Calculated properties

| Compound | Symmetry | Case | Theory | Remark | Result |
|---|---|---|---|---|---|
| gas-phase proton-transfer reaction Ta(CH3O)3F2 + CH3OH → Ta(CH3O)4F + HF | - | - | transition-state theory with Eckart tunneling on PW6B95-D3(BJ)//ωB97X-D3(BJ) | the same calculation in ωB97M-V missed its lab check on rates; a lower saddle may exist | base-10 logarithm of the limiting high-pressure rate constant k∞ in cm³ molecule⁻¹ s⁻¹ at 100 °C -16.6; base-10 logarithm of the limiting high-pressure rate constant k∞ in cm³ molecule⁻¹ s⁻¹ at 200 °C -16.3; base-10 logarithm of the limiting high-pressure rate constant k∞ in cm³ molecule⁻¹ s⁻¹ at 300 °C -16.0; base-10 logarithm of the limiting high-pressure rate constant k∞ in cm³ molecule⁻¹ s⁻¹ at 400 °C -15.8 |
| hexagonal niobium diboride | P6/mmm | La diffusion via vacancies, on Nb's site, paired with a vacancy of Nb | r²SCAN | this method missed its lab check; the ideal crystal is unstable in this method | Ea for diffusion at constant cv 5.62 eV |
| single hydrogen atom at an oxygen vacancy site in amorphous In-Sn-Zn oxide, cation ratio In:Sn:Zn = 1:1:1 | - | mean over sites, Fermi level at the conduction band minimum, against ½O2 and ½H2 | HSE06 (relaxed in HSE06) | a learned potential made the glass; not checked against measurements | formation energy in charge state +1 2.97 eV |
| cluster of 5 aluminum atoms on an octahedrally coordinated (1T) HfS2 monolayer | - | lowest form found, unreacted with the surface | PBEsol | the same calculation in r2SCAN+rVV10 missed its lab check | energy gain per atom on clustering of isolated adatoms (positive if clustering is favourable) -0.06 eV; E_detach (one atom to an isolated adatom) -0.45 eV; energy per metal atom referenced to the bulk phase of the metal 1.02 eV; E_bind per atom, free-atom reference (positive = stable) 2.79 eV; energy required to break up into separate 3- and 2-atom clusters on the surface -0.05 eV |